1. LiCuZnHfS4 in P222, orthorhombic: GGA-PBEsol Li–neighbour distance averaged over the 4 closest atoms 2.372 angstrom